First-principles data

Task: estimate the r2SCAN result for Y5O4F7 [C2].
Answer: formation energy relative to the convex hull 14 meV atom⁻¹, atomization energy per atom 6.65 eV/atom and theoretical density 5.14 g/cc

Q: What does r2SCAN give for Rb3NaIr2O9 (rubidium sodium iridium oxide) [P63/mmc]?
A: The volume is 16 Å3/atom.